Calculated properties

r2SCAN meta-GGA run on AlHf2Pd2Sb (space group I-42d) finished: d_NN(Hf–Pd) = 2.64 Å, d_NN(Pd–Al) = 2.68 Å, d_NN(Pd–Sb) = 2.73 Å
r2SCAN meta-GGA run on La2CoAuC (space group P4/mmm) finished: Im ε_inter at ħω = 0.5 eV = 69, Im ε_inter at ħω = 0.75 eV = 27, Im ε_inter at ħω = 1 eV = 23, Im ε_inter at ħω = 1.25 eV = 26, Im ε_inter at ħω = 1.5 eV = 21, Im ε_inter at ħω = 2 eV = 16